Computed values

Pb6TiO8 (P21/c)
functional: SCAN
ρ: 8.29 g/cm³